Computed values

Formula  System  Functional  Remark  Result
ligand exchange [Hf(C₆H₄O₂)(OH)₄]²⁻ + C₆H₆O₂ → [Hf(C₆H₄O₂)₂(OH)₂]²⁻ + 2 H₂O in water  ligand, in any protonation state: catecholate  ωB97M-V/SMD//B3LYP-D4 with no outer waters  not checked against measurements, and ωB97M-V/SMD's mean absolute error on binding constants is 9.3 log units  base-10 logarithm of the equilibrium constant at 25 °C 9.4; standard reaction free energy ΔG° at 25 °C -53.4 kJ mol⁻¹
the aqueous equilibrium [TiO(H2O)5]²⁺ + C2H8O7P2 ⇌ [Ti(C2H8O7P2)(OH)2(H2O)2]²⁺ + 2 H2O  ligand, in any protonation state: 1-hydroxyethane-1,1-diphosphonate  PBE0-D3(BJ)/SMD//B3LYP-D4 with no outer waters  not checked against measurements, and ωB97M-V/SMD's mean absolute error on binding constants is 9.3 log units  base-10 logarithm of the equilibrium constant at 25 °C 3.7
the aqueous equilibrium [Hf(HPO4)(OH)4(H2O)]²⁻ + H3PO4 ⇌ [Hf(HPO4)(H2PO4)(OH)3(H2O)]²⁻ + H2O  ligand, in any protonation state: phosphate  PBE0-D3(BJ)/SMD//B3LYP-D4 with no outer waters  not checked against measurements, and ωB97M-V/SMD's mean absolute error on binding constants is 9.3 log units  base-10 logarithm of the equilibrium constant at 25 °C 14.8
complex formation in aqueous solution according to [VO₂(C₃H₄O₄)(H₂O)₃]⁺ + C₃H₄O₄ ⇄ [VO(C₃H₃O₄)(C₃H₄O₄)(OH)]⁺ + 3 H₂O  ligand, in any protonation state: malonate  PBE0-D3(BJ)/SMD//B3LYP-D4 with no outer waters  not checked against measurements, and ωB97M-V/SMD's mean absolute error on binding constants is 9.3 log units  base-10 logarithm of the equilibrium constant at 25 °C -0.2
equilibrium in water between reactants [WO₂(C₂O₄)(OH)(H₂O)]⁻ + C₂H₂O₄ and products [WO₂(C₂HO₄)(C₂O₄)(H₂O)]⁻ + H₂O  ligand, in any protonation state: oxalate  PBE0-D3(BJ)/SMD//B3LYP-D4 with 12 explicit outer waters  not checked against measurements, and ωB97M-V/SMD's mean absolute error on binding constants is 2.5 log units; a structure keeps a stray imaginary mode; a species may have a lower form  base-10 logarithm of the equilibrium constant at 25 °C -8.1
the aqueous equilibrium [TiO(OH)4]²⁻ + C2H5NO2 ⇌ [TiO(C2H3NO2)(OH)2]²⁻ + 2 H2O  ligand, in any protonation state: acetohydroxamate  ωB97M-V/C-PCM//B3LYP-D4 with no outer waters  not checked against measurements, and ωB97M-V/SMD's mean absolute error on binding constants is 9.3 log units  base-10 logarithm of the equilibrium constant at 25 °C 10.6
the aqueous equilibrium [MoO3(OH)]⁻ + C4H6O5 ⇌ [MoO2(C4H4O5)(OH)(H2O)]⁻  ligand, in any protonation state: L-malate  r²SCAN-D4/SMD//B3LYP-D4 with 12 explicit outer waters  not checked against measurements, and ωB97M-V/SMD's mean absolute error on binding constants is 2.5 log units  base-10 logarithm of the equilibrium constant at 25 °C 2.4
aqueous ligand substitution [Zr(OH)₄(H₂O)₂] + C₃H₇NO₂ → [Zr(C₃H₇NO₂)(OH)₄(H₂O)] + H₂O  ligand, in any protonation state: β-alaninate  ωB97M-V/SMD//B3LYP-D4 with no outer waters  not checked against measurements, and ωB97M-V/SMD's mean absolute error on binding constants is 9.3 log units  base-10 logarithm of the equilibrium constant at 25 °C 3.2; standard reaction free energy ΔG° at 25 °C -18.0 kJ mol⁻¹
aqueous ligand substitution [Ti(OH)₄(H₂O)₂] + NH₃ → [Ti(NH₃)(OH)₄(H₂O)] + H₂O  -  r²SCAN-D4/SMD//B3LYP-D4 with 12 explicit outer waters  not checked against measurements, and ωB97M-V/SMD's mean absolute error on binding constants is 2.5 log units; a structure keeps a stray imaginary mode  base-10 logarithm of the equilibrium constant at 25 °C 3.6
the aqueous equilibrium [Zr(OH)4(H2O)2] + C5H2F6O2 ⇌ [Zr(C5HF6O2)(OH)3(H2O)] + 2 H2O  ligand, in any protonation state: hexafluoroacetylacetonate  ωB97M-V/SMD//B3LYP-D4 with no outer waters  not checked against measurements, and ωB97M-V/SMD's mean absolute error on binding constants is 9.3 log units  base-10 logarithm of the equilibrium constant at 25 °C 10.7; standard reaction free energy ΔG° at 25 °C -61.2 kJ mol⁻¹
[Hf(OH)₄(H₂O)₂](aq) + C₆H₉NO₆ ⇌ [Hf(C₆H₆NO₆)(OH)(H₂O)₃](aq) + 2 H₂O  ligand, in any protonation state: nitrilotriacetate  LC-ωPBE-D3(BJ)/SMD//B3LYP-D4 with no outer waters  not checked against measurements, and ωB97M-V/SMD's mean absolute error on binding constants is 9.3 log units  base-10 logarithm of the equilibrium constant at 25 °C 22.2
aqueous ligand substitution [Zr(OH)₄(H₂O)₂] + C₆H₆O → [Zr(C₆H₅O)(OH)₃(H₂O)₂] + H₂O  ligand, in any protonation state: phenolate  LC-ωPBE-D3(BJ)/SMD//B3LYP-D4 with no outer waters  not checked against measurements, and ωB97M-V/SMD's mean absolute error on binding constants is 9.3 log units  base-10 logarithm of the equilibrium constant at 25 °C 2.4
the aqueous equilibrium [Ge(C2O4)(OH)4]²⁻ + C2H2O4 ⇌ [Ge(C2O4)2(OH)2]²⁻ + 2 H2O  ligand, in any protonation state: oxalate  ωB97M-V/SMD//B3LYP-D4 with 12 explicit outer waters plus a DLPNO-CCSD(T) correction found without them  not checked against measurements, and ωB97M-V/SMD's mean absolute error on binding constants is 2.5 log units  base-10 logarithm of the equilibrium constant at 25 °C 12.4
aqueous ligand substitution [MoO(OH)₃(H₂O)] + C₄H₆O₆ → [MoO(C₄H₄O₆)(OH)(H₂O)₂] + H₂O  ligand, in any protonation state: L-tartrate  ωB97M-V/C-PCM//B3LYP-D4 with no outer waters  not checked against measurements, and ωB97M-V/SMD's mean absolute error on binding constants is 9.3 log units  base-10 logarithm of the equilibrium constant at 25 °C 5.1
solution-phase equilibrium C₂H₄O₃ + [Hf(OH)₂(H₂O)₆]²⁺ ⇌ [Hf(C₂H₂O₃)(H₂O)₆]²⁺ + 2 H₂O (solvent: water)  ligand, in any protonation state: glycolate  DLPNO-CCSD(T)/CBS//B3LYP-D4 plus ωB97M-V/SMD solvation with no outer waters  not checked against measurements, and ωB97M-V/SMD's mean absolute error on binding constants is 9.3 log units  base-10 logarithm of the equilibrium constant at 25 °C 7.7
aqueous ligand-exchange step [Sb(OH)₆]⁻ + C₄H₆O₆ = [Sb(C₄H₄O₆)(OH)₄]⁻ + 2 H₂O  ligand, in any protonation state: L-tartrate  PBE0-D3(BJ)/SMD//B3LYP-D4 with no outer waters  not checked against measurements, and ωB97M-V/SMD's mean absolute error on binding constants is 9.3 log units  base-10 logarithm of the equilibrium constant at 25 °C 10.0
equilibrium in water between reactants [Te(HPO₄)(OH)₅]⁻ + H₃PO₄ and products [TeO(H₂PO₄)₂(OH)₃]⁻ + H₂O  ligand, in any protonation state: phosphate  r²SCAN-D4/SMD//B3LYP-D4 with no outer waters  not checked against measurements, and ωB97M-V/SMD's mean absolute error on binding constants is 9.3 log units  base-10 logarithm of the equilibrium constant at 25 °C 2.2
aqueous ligand substitution [As(H₂PO₄)(OH)₂] + H₃PO₄ → [As(H₂PO₄)₂(OH)] + H₂O  ligand, in any protonation state: phosphate  ωB97M-V/SMD//B3LYP-D4 with 12 explicit outer waters plus a DLPNO-CCSD(T) correction found without them  not checked against measurements, and ωB97M-V/SMD's mean absolute error on binding constants is 2.5 log units  base-10 logarithm of the equilibrium constant at 25 °C -2.6
1:1 complex formation in water (MoO(OH)₃(H₂O) + C₂H₄O₂ ⇄ MoO(C₂H₃O₂)(OH)₂(H₂O)₂)  ligand, in any protonation state: acetate  r²SCAN-D4/SMD//B3LYP-D4 with 12 explicit outer waters  not checked against measurements, and ωB97M-V/SMD's mean absolute error on binding constants is 2.5 log units  base-10 logarithm of the equilibrium constant at 25 °C 2.1
[Ru(OH)₄(H₂O)₂](aq) + C₃H₄O₄ ⇌ [RuO(C₃H₂O₄)(H₂O)₃](aq) + 2 H₂O  ligand, in any protonation state: malonate  r²SCAN-D4/SMD//B3LYP-D4 with no outer waters  not checked against measurements, and ωB97M-V/SMD's mean absolute error on binding constants is 9.3 log units  base-10 logarithm of the equilibrium constant at 25 °C 9.3
ligand exchange [TiO(OH)₄]²⁻ + C₃H₆O₃ → [TiO(C₃H₄O₃)(OH)₂]²⁻ + 2 H₂O in water  ligand, in any protonation state: L-lactate  r²SCAN-D4/SMD//B3LYP-D4 with no outer waters  not checked against measurements, and ωB97M-V/SMD's mean absolute error on binding constants is 9.3 log units  base-10 logarithm of the equilibrium constant at 25 °C 15.6
[MoO(OH)₃(H₂O)](aq) + C₆H₆O₂ ⇌ [MoO(C₆H₄O₂)(OH)(H₂O)](aq) + 2 H₂O  ligand, in any protonation state: catecholate  r²SCAN-D4/SMD//B3LYP-D4 with no outer waters  not checked against measurements, and ωB97M-V/SMD's mean absolute error on binding constants is 9.3 log units  base-10 logarithm of the equilibrium constant at 25 °C 4.9
[Zr(OH)₄(H₂O)₂](aq) + C₆H₉NO₆ ⇌ [Zr(C₆H₆NO₆)(OH)(H₂O)₃](aq) + 2 H₂O  ligand, in any protonation state: nitrilotriacetate  r²SCAN-D4/SMD//B3LYP-D4 with no outer waters  not checked against measurements, and ωB97M-V/SMD's mean absolute error on binding constants is 9.3 log units  base-10 logarithm of the equilibrium constant at 25 °C 20.3
reaction [Hf(C₅H₇O₂)(OH)(H₂O)₄]²⁺ + C₅H₈O₂ ⇌ [Hf(C₅H₇O₂)₂(H₂O)₄]²⁺ + H₂O in aqueous solution  ligand, in any protonation state: acetylacetonate  ωB97M-V/SMD//B3LYP-D4 with 12 explicit outer waters  not checked against measurements, and ωB97M-V/SMD's mean absolute error on binding constants is 2.5 log units  base-10 logarithm of the equilibrium constant at 25 °C 2.9; standard reaction free energy ΔG° at 25 °C -16.3 kJ mol⁻¹